1. conversion of adsorbed RhH(PF3)2 and adsorbed hydrogen into adsorbed Rh(PF3)2 and adsorbed H2 on Rh(111): RPBE//rev-vdW-DF2 (remark: a bond is so stretched that an adsorbate may be little more than its pieces; a ligand is bound by another atom than usual; the barrier may be far too high, as the path may not begin at the reactant's lowest pose; no saddle was found on the path) energy of the highest point on the proposed path relative to the reactants adsorbed separately 0.67 eV